First-principles data

compound & symmetry & case & method & remark & result & experimental value \\
\hline
B1-MoN & - & - & DFT-r2SCAN & - & density 8.998 g/cm³; mean distance to the nearest neighbour 2.165 Å; lattice constant a 4.330 Å; shortest distance from Mo to another atom 2.165 Å & MoN (B1, Fm-3m): a = 4.25 Å (film, approximate, from (200) spacing, ion beam deposited); MoN (phase not stated): density 9180 kg/m³ \\
Ca1 Cu4 Mg1 Sb4 Sr2 & C2/m, no. 12 & - & DFT-r2SCAN & - & density 5.723 g/cm³; mean distance to the nearest neighbour 2.781 Å; lattice constant a 18.23 Å; lattice constant b 4.450 Å; lattice constant c 7.728 Å; β of the conventional cell 114.7 ° & - \\
C1 F3 I1 & Cmce, no. 64 & under an applied pressure of 0.5 GPa & HISS & - & electron effective mass 6.07 m_e & - \\
Cl2 H1 Tl1 & P2$_{1}$/m, no. 11 & - & vdW-DF-cx & doubtful: it relaxed to a cell whose proportions differ from the given one's by over 8% & volume 26.7 Å³/atom & - \\